At the DFT (r2SCAN) level, CaAgSeF in #129 shows an average QTAIM charge of Ag of 0.25 e, an average QTAIM charge of Ca of 1.62 e, an average QTAIM charge of Se of -1.01 e and an average QTAIM charge of F of -0.86 e.
According to DFT (r2SCAN), Cs3SrCa2F9 in P-3m1 has a ΔE_f of -3.7 eV atom⁻¹.
According to DFT (r2SCAN), La2CoGe in P21/m has a ΔE_f of -0.4 eV atom⁻¹.
According to r²SCAN+U, K3Sr2UO6 in C2/m has a ΔE_hull of 0.0 meV per atom and a density of 4.92 g/cc.
According to DFT (r2SCAN), LaCo2Sb2 in I4/mmm has an intraband plasma frequency of 2.93 eV, an RMS Fermi velocity of 4.08 ×10⁵ m/s, a ρ·λ of 24.1 ×10⁻¹⁶ Ω m², a minimum plasma frequency of 2.81 eV, a maximum plasma energy ħω_p of 2.99 eV and a ρ × λ (best axis) of 23.4 ×10⁻¹⁶ Ω m².
At the DFT (r2SCAN) level, HfPd6Ga intermetallic in #123 shows an electronic density of states N(E_F) with SO coupling of 0.31 per eV per atom.
At the r²SCAN+rVV10 level, K3Ag3Bi2 intermetallic in #166 shows a ⟨V_Bader⟩(K) of 23.0 Å3, a ⟨V_Bader⟩(Ag) of 27.9 Å3 and a ⟨V_Bader⟩(Bi) of 47.7 Å3.
At the DFT (r2SCAN) level, CaCrRuP2 in I-4m2 shows a bulk modulus B of 97 GPa.